DFT results

Q: What does optB88-vdW give for actinium lutetium oxide (AcLu3O6) (Cm) (remark: doubtful: it includes the strain energy of another functional's geometry)?
A: The formation energy is -3.73 eV/atom.

Task: estimate the r2SCAN result for Hg3ZnSe2STe (Cm).
Answer: volume 28.2 Å³/atom

Q: What does HSE06 give for rubidium silver titanium selenide (Rb2Ag2TiSe4) (C222)?
A: The electron effective mass is 0.82 m_e.

Q: What does r2SCAN give for silver copper aluminum sulfide (AgCuAl2S4) (I-42m)?
A: The electron effective mass is 0.25 m_e.

Q: What does AM05 give for vacancy-ordered double perovskite Cs2HfCl6 (remark: doubtful: it includes the strain energy of another functional's geometry)?
A: The formation energy is -1.99 eV/atom.

Task: estimate the PBEsol result for rubidium gold selenide (RbAuSe) (Cmcm) (constrained to the CsAuSe lattice).
Answer: calculated smallest direct gap 1.875 eV

Task: estimate the PET-OMat-S (machine-learned potential) result for Hf2CrRh (P4/mmm) (remark: without LO-TO splitting).
Answer: highest zone-center phonon 229 cm-1

Q: What does HSE06+D3(BJ) give for Sb2OSTe (C2/m)?
A: The bulk modulus is 34 GPa.

Task: estimate the r2SCAN result for strontium gallium sulfide (SrGa2S4) (I422).
Answer: hole mass (harmonic mean over directions) 0.867 m_e and highest zone-centre vibration of the computed cell 401.6 cm⁻¹

Q: What does SevenNet-0 (machine-learned potential) give for intermetallic Cu5Ga (Cmmm)?
A: The formation energy is -0.05 eV/atom.

Q: What does N12 give for zirconium ruthenium telluride (ZrRuTe) (F-43m) (uniaxial strain ε = +2.4% along [111])?
A: The energy relative to the unstrained cell is 6.233 meV/atom and the uniaxial stress, positive in tension is 4.179 GPa.

Q: What does r2SCAN give for Ta3Nb3CN2 (P3m1)?
A: The resistivity at 300 K is 30.6 μΩ cm.

Task: estimate the r2SCAN result for tin sulfide (SnS2) (Pbca).
Answer: lowest optical phonon at the zone centre (negative if imaginary) 47.01 cm⁻¹

Task: estimate the DD-PBE0 result for YSc2In2N5 (Cm).
Answer: calculated band gap 2.04 eV

Q: What does HSE06 give for CdInSbS (R3m)?
A: The calculated band gap is 0.33 eV.

Task: estimate the LDA result for Sr5CaAg4Zn2 (C2/m) (at 8 GPa).
Answer: density of states within about 0.4 eV of the Fermi level 0.678 states/eV per atom

Task: estimate the rVV10 result for ZrHf2SSe5 (P3m1).
Answer: volume 25.3 Å³/atom

Task: estimate the PET-OMat-S (machine-learned potential) result for B2 VRu (Pm-3m) (under biaxial strain of +1% in the (110) plane).
Answer: energy relative to the unstrained cell 2.567 meV/atom and mean in-plane stress, positive in tension 3.011 GPa

Q: What does HSE06 give for Hg3ZnSeTe3 (Cm)?
A: The formation energy is -0.37 eV/atom.

Q: What does PBEsol give for intermetallic Ti3Mo2Pd (P4/mmm)?
A: The density of states within about 0.2 eV of the Fermi level is 1.021 states/eV per atom, the Drude plasma energy (mean over directions) is 4.726 eV, the Drude plasma energy (in the basal plane) is 5.114 eV, the Drude plasma energy (along c) is 3.837 eV, the resistivity times mean free path, ρλ (mean over directions) is 8.733 10⁻¹⁶ Ω m² and the resistivity times mean free path, ρλ (in the basal plane) is 7.467 10⁻¹⁶ Ω m².

Q: What does r2SCAN give for lead cadmium tin telluride (Pb2CdSnTe4) (R3m) (uniaxial strain ε = +1% along [0001]) (remark: doubtful: the cell may not be fully relaxed)?
A: The lowest optical phonon at the zone centre (negative if imaginary) is 17.49 cm⁻¹.

Q: What does PET-MAD-S 1.6 (machine-learned potential) give for enargite-type Cu3PS4 (under biaxial strain of +1.6% in the (001) plane)?
A: The energy relative to the unstrained cell is 4.254 meV/atom and the mean in-plane stress, positive in tension is 2.476 GPa.

Q: What does PBEsol give for Cu2MgSiS3Te (Cm) (remark: doubtful)?
A: The hole mass (harmonic mean over directions) is 0.635 m_e.

Q: What does PET-OMat-S (machine-learned potential) give for intermetallic Ti4RhPd (P4/mmm) (under biaxial strain of -2% in the (001) plane)?
A: The energy relative to the unstrained cell is 6.261 meV/atom and the mean in-plane stress, positive in tension is -2.809 GPa.